We ran PBEsol on r2SCAN geometries on Na diffusion by exchange with a vacancy in Ta2C (P-3m1) (substitutional on the Ta site, paired with V_Ta) (remark: not checked against measurements; activation energies built on it missed their lab check) and found that its migration barrier (within the (001) plane) is 4.07 eV, its upper bound on the migration barrier (in all three dimensions) is 6.64 eV and its top of the highest hop in which the guest moves (above the lowest guest-vacancy pair) is 2.52 eV.
When a neutral Cd atom on Ga's site in clean GaAs(001) with the β2(2×4) reconstruction (2.55 nm² surface cell) is calculated with HSE06-D3(BJ)//r2SCAN+rVV10 (remark: r2SCAN+rVV10 missed its lab check; a carrier lies partly on the slab's underside; its electronic state is in doubt; may include the trapping of the dopant's carrier), the segregation energy from the sixth atomic layer to the second atomic layer (a fourfold site) (negative if favourable) is -0.18 eV, the segregation energy from the sixth atomic layer to the second atomic layer (a threefold site) (negative if favourable) is -0.66 eV and the segregation energy from the sixth atomic layer to the fourth atomic layer (negative if favourable) is -0.53 eV.
When substitutional Cl on the O site in amorphous Ga-Zn-O (Ga:Zn = 5:1) (at the position of a host O atom formerly bound to Ga (1.84 Å), Ga (1.92 Å) and Ga (1.96 Å)) is calculated with HSE06 (relaxed in HSE06) (remark: a learned potential made the glass; not checked against measurements; one site in one model; one of its charges may have a lower form), the transition level below conduction band (+1/-1) is -0.41 eV.
When a substitutional Hf impurity at the Mg site in MgO (charge 0, spin 1, about C2h symmetry, nucleus: O with 5 Mg at 2.03 to 2.18 Å and 1 Hf at 2.21 Å, 2.21 Å from the atom with the most spin, mean of 2 alike) is calculated with r2SCAN on HSE06 geometries, the quadrupole coupling eQVzz/h of ¹⁷O is 0.44 MHz and the net spin on the atom (in its Voronoi cell) is 0.083 electrons.